At the r²SCAN+rVV10 level, AgUVO6 [P2_1/c] shows a calculated band gap of 1.60 eV.
At the GW (G0W0 from r²SCAN) level, chalcopyrite ZnGeN2 (start: r²SCAN) shows a calculated band gap of 3.21 eV. In experiments on ZnGeN2 (Pna21), the band gap is 3.2 eV.
At the HSE06 hybrid DFT level, Ba2TiSnO6 [Fm-3m] shows a calculated band gap of 4.58 eV.
According to GGA-PBEsol, Ni3Sn-type LaAl3 [P63/mmc] has a calculated band gap of 0.00 eV.
According to HSE06 hybrid DFT, Al16AsP15 [P2/m] has a calculated band gap of 1.84 eV.
At the r2SCAN meta-GGA level, Y2Au [Pnma] shows a calculated band gap of 0.00 eV.
According to HSE06 hybrid DFT, Cu2CdGe5S12 [I-4] has a calculated band gap of 2.57 eV.
At the r²SCANh level, W8Sb16O47Se [P1] shows a calculated band gap of 2.20 eV.